At the r2SCAN+rVV10 level, the band of the Si-H stretch of SiH bonded to four Si (one mode per cell) at the reacting site after the step BH3(g) → BH2* + H* (at an adatom and the nearest rest atom (bare Si and bare Si)) on clean Si(111)-2×2 with adatoms (A_cell = 1.5 nm²) (remark: not checked against measurements; this method's intensities are noisy on Si and Ge, and weak ones by twofold or more; the product may have lower forms) shows an out-of-plane IR intensity per cell of 60 km/mol.